{"compound": "methylated a-SiO2 representing SiOCH, with surface densities of 2.8 nm⁻² for Si-CH3 and 1.4 nm⁻² for OH", "system": "reaction O-H* + HBpin → O-B(pin)* + H2 (HBpin = pinacolborane), 1.45 nm² surface unit cell, gas-phase pressure of 10 Pa", "method": "transition-state theory on rev-vdW-DF2//r2SCAN+rVV10", "remark": "not checked against measurements; one patch of a glass that a learned potential made; the slab may have a lower form", "E_A (Arrhenius) for volatile product desorption at 250 °C [eV]": 0.00, "log10 of the desorption rate constant of the gaseous product in s⁻¹ at 250 °C": 11.8}
{"compound": "SiO/Ru(0001)", "method": "rev-vdW-DF2", "remark": "this method missed its lab check on binding energies", "harmonic free energy of adsorption at 10 Pa and 200 °C [eV]": -1.57, "harmonic free energy of adsorption at 10 Pa and 300 °C [eV]": -1.32, "harmonic free energy of adsorption at 10 Pa and 400 °C [eV]": -1.08}
{"compound": "H2O adsorbed on OH-terminated amorphous HfO2 (6.7 OH nm⁻²)", "system": "molecularly adsorbed at 0.84 per nm²", "method": "RPBE-D3//r2SCAN+rVV10", "remark": "not checked against measurements; one small patch, and a learned potential made the glass", "E_slab+ads − E_slab − E_ads,free [eV]": -0.66}
{"compound": "InGaZnO4", "space_group": "P2/m", "system": "Sn on Ga's site next to interstitial O, Ga and Zn ordered in rows, charge -1, Cs symmetry, atom: the defect's O, with 2 Zn and 1 Sn as neighbours", "method": "r2SCAN meta-GGA", "remark": "further local modes may be missing", "largest principal self-force constant with all other atoms frozen [eV/Å²]": 33.3, "self-force constant along the middle principal axis with the rest of the lattice frozen [eV/Å²]": 27.4, "on-site force constant along the softest direction (all other atoms fixed) [eV/Å²]": 4.05}